A C atom (in C8H19N2Si; bonded to 3 H and C; one of 6 alike) of reacted SiH2(NHtBu)2 (split into C8H19N2Si (on N and Si), H (on Si) and 2 × H (on N)) on bare (0001) face of beta-Si3N4 (surface coverage 0.67 nm⁻²) was studied in HSE06 ΔSCF on r2SCAN+rVV10 geometries (remark: its lab check passed, but had no case like this; the surface is metastable, as it has a lower form; other products may be lower), where its EB(C 1s) (adsorbate-free surface E_vac = 0, calibrated to one experimental line) equals 289.83 eV.
A C atom (bonded to 3 H and N; one of 4 alike) of intact adsorbed SiMe2(NMe2)2 on clean Ta(110) surface (surface coverage 0.81 nm⁻²) was studied in r2SCAN ΔSCF on r2SCAN+rVV10 geometries (remark: its lab check passed, but had no case like this; at best metastable, as a reacted form is lower), where its C 1s BE (vs. EF, one-point calibration to experiment) equals 286.06 eV.
Within HSE06 ΔSCF on r2SCAN+rVV10 geometries, a surface C atom (bonded to 2 H and O, and to O of the adsorbate; 0.1 Å below the adsorbate-free surface's top heavy atom) beside reacted atomic O (turned into OH (with H from the slab, on C)) on OCH3-terminated α-cristobalite SiO2(101) (4.9 OCH3/nm²) (surface coverage 0.61 nm⁻²) (remark: its lab check passed, but had no case like this; other products may be lower) is found to have an EB(C 1s) (adsorbate-free surface E_vac = 0, calibrated to one experimental line) of 292.65 eV.
Within r2SCAN ΔSCF on r2SCAN+rVV10 geometries, a C atom (bonded to 2 H, N and C) of intact adsorbed BuNH2 on OH-terminated m-ZrO2(-111) (4.5 bridging OH nm⁻²) (surface coverage 0.75 nm⁻²) (remark: its lab check passed, but had no case like this; a bond of the surface opens) is found to have an EB(C 1s) (adsorbate-free surface E_vac = 0, calibrated to one experimental line) of 290.53 eV.
A C atom (bonded to H and 2 O) of intact adsorbed HCOOH on hydroxylated (-111) facet of m-HfO2 bearing 2.3 terminal and 2.3 bridging OH groups plus 2.3 adsorbed H2O per nm² (surface coverage 0.76 nm⁻²) was studied in r2SCAN ΔSCF on r2SCAN+rVV10 geometries (remark: its lab check passed, but had no case like this; at best metastable, as a reacted form is lower; less sure, as electrons probably drifted into a level that the hole pulls down), where its EB(C 1s) (adsorbate-free surface E_vac = 0, calibrated to one experimental line) equals 294.00 eV.
Within r2SCAN ΔSCF on r2SCAN+rVV10 geometries, a C atom (bonded to 3 H and Si; C-Si 1.87 Å) of intact adsorbed SiMe2(NMe2)2 on amorphous Al2O3 with 7.2 F atoms/nm² (surface coverage 0.90 nm⁻²) (remark: its lab check passed, but had no case like this; one small patch, and a learned potential made the glass; the surface is metastable, as it has a lower form) is found to have an EB(C 1s) (adsorbate-free surface E_vac = 0, calibrated to one experimental line) of 291.72 eV.
A C atom (bonded to H and 2 C, and to W of the surface) of intact adsorbed ZrCp(NMe2)3 on clean W(110) surface (surface coverage 0.88 nm⁻²) was studied in r2SCAN ΔSCF on r2SCAN+rVV10 geometries (remark: its lab check passed, but had no case like this; partly dissociated, with a bond stretched by over 18%), where its C 1s BE (vs. EF, one-point calibration to experiment) equals 283.92 eV.
A C atom (bonded to 3 H and O) of intact adsorbed SiMe3(OMe) on adsorbate-free cubic-phase TaN(100) with structural distortion (surface coverage 0.65 nm⁻²) was studied in r2SCAN ΔSCF on r2SCAN+rVV10 geometries (remark: its lab check passed, but had no case like this; the thin slab distorts; the surface is metastable, as it has a lower form; the slab is probably too thin, so it may be 0.4 eV off; at best metastable, as a reacted form is lower), where its C 1s BE (vs. EF, one-point calibration to experiment) equals 287.65 eV.
A C atom (in C4H10AlO; bonded to 3 H and Al) of the adsorbed product of the step O-H* + AlMe2(OiPr) → O-AlMe(OiPr)* + CH4 on hydroxylated (010) face of beta-Ga2O3 bearing 5.8 terminal and 5.8 bridging OH groups per square nanometer (surface coverage 0.73 nm⁻²) was studied in PBEsol ΔSCF on r2SCAN+rVV10 geometries (remark: its lab check passed, but had no case like this; the product may have lower forms), where its EB(C 1s) (adsorbate-free surface E_vac = 0, calibrated to one experimental line) equals 288.41 eV.
Within r2SCAN ΔSCF on r2SCAN+rVV10 geometries, a C atom (bonded to 3 H and C) of intact adsorbed BuPO3H2 on clean Ru(0001) surface (surface coverage 0.63 nm⁻²) (remark: its lab check passed, but had no case like this) is found to have a C 1s BE (vs. EF, one-point calibration to experiment) of 284.29 eV.